| formula | system | method | remark | log10 of the uptake rate on oxidised W over that on SiOCH (250 °C) |
|---|---|---|---|---|
| amorphous WO3 with 4.1 OH per nm² (a model of tungsten's native oxide) versus methylated amorphous SiO2 (a model of SiOCH), with 2.8 Si-CH3 and 1.4 OH per nm² | initial uptake of bis(ethylcyclopentadienyl)ruthenium after the inhibitor (dimethylamino)trimethylsilane (100 Pa; a layer with a one-molecule gap in each cell wherever it stays, which leaves SiOCH with none), P_prec = 10 Pa | transition-state theory on rev-vdW-DF2//r2SCAN+rVV10 (no better than guessing on published processes) | this method missed its lab check on sticking probabilities; first steps on ideal surfaces, not a film's selectivity; one patch of a glass that a learned potential made; the slab may have a lower form; this approach missed its lab check on selectivity; uptake on SiOCH may be too high; uptake on oxidised W may be too low | -8.2 |